DFT results

r²SCAN+rVV10 gives ordered Sr0.75Ca0.25Se (space group P4/mmm) (remark: without LO-TO splitting) a highest zone-center phonon of 200 cm⁻¹.